Simulation summary

r²SCANh gives rocksaline MoMgN<sub>2</sub> a calculated band gap of 1.33 eV.
r²SCAN+rVV10 gives Cr4AgZnTe8 (F-43m) a calculated band gap of 0.00 eV.
SCAN gives Cr<sub>3</sub>Si (Pm-3n, No. 223) (+3% biaxial strain in (001), no Poisson relaxation) a calculated band gap of 0.00 eV. Experimentally, unstrained Cr3Si (A15, Pm-3n) has a band gap of 0 eV (metallic, no gap).
DFT-HSE06 gives CrMo<sub>8</sub> (I4/mmm, No. 139) (+1% (001) biaxial strain) a calculated band gap of 0.00 eV.
DFT-r2SCAN gives HfGeSi<sub>2</sub>O<sub>8</sub> (P3, No. 143) a calculated band gap of 5.22 eV.
DFT-HSE06 predicts that Nb4Zn3 (P6/mmm) has a calculated band gap of 0.00 eV.
DFT-HSE06 gives Cd<sub>6</sub>S<sub>5</sub>Te (R3, No. 146) (under 6 GPa) a calculated band gap of 2.14 eV.
DFT-HSE06 gives LuB<sub>12</sub> (Fm-3m, No. 225) (in the NpB<sub>12</sub> lattice) a calculated band gap of 0.00 eV. Experimentally, unstrained LuB12 (Fm-3m) has a band gap of 0 eV (a metal, no gap).